Computed values

HISS gives an O vacancy decorated with NH near the interface of amorphous HfO2 on amorphous In2O3 (depth in a-HfO2 = 2.0 Å, relative to interface 1) (remark: one site in one model; a metastable level in HSE06; the passivant doesn't stay bonded at the defect; a nearby site is lower; a lower state of another sort isn't counted; includes a wider rearrangement of the stack; the same calculation in HSE06 missed its lab check) a transition level above valence band of amorphous In2O3 (+5/+4) of 1.26 eV.